DFT results

RbAg2PO4 (I-42m)
functional: DFT (r2SCAN)
zz component of the Rb electric-field-gradient tensor in its principal axis system: -2.24 ×10²¹ V/m²
EFG asymmetry (Rb): 0.00
unsigned quadrupole coupling constant (QCC) of Rb: 7.23 MHz
maximum rubidium nuclear quadrupole resonance (NQR) frequency: 3.62 MHz
zz component of the Ag electric-field-gradient tensor in its principal axis system: 9.56 ×10²¹ V/m²
EFG asymmetry (Ag): 0.00